First-principles data

| crystal | symmetry | method | remark | result |
|---|---|---|---|---|
| GdNi$_{2}$As$_{2}$ | P4/nmm | r2SCAN meta-GGA | the magnetic order is undecided | magnetization M 0.00 μB per atom |
| Rb2SnSb2Se6 | P-3 | HSE06 hybrid DFT | - | theoretical E$_{g}$^dir 1.67 eV |